Computed values

Within HSE06-D3(BJ)//r2SCAN+rVV10, the reaction Hf* + 4 F* → Hf vacancy + HfF4(g) at a top Hf atom (originally bonded to 6 F) on (100)-oriented HfF₄ surface (1.52 nm² cell) (remark: not checked against measurements) is found to have a desorption energy of the etch product of 3.23 eV. Within ωB97M-V/SMD//B3LYP-D4 with no outer waters, the aqueous [TiO(H₃PO₄)(H₂O)₄]²⁺ ion (distorted octahedral, singlet, ligand bound by 1 phosphoryl O, protonated at phosphoryl O ×3; ligand, in any protonation state: phosphate) is found to have a HOMO energy of -12.081 eV, a LUMO energy (may be a diffuse state) of -0.117 eV, a continuum solvation energy of -987.0 kJ/mol and a dipole moment (about the center of mass) of 17.17 D.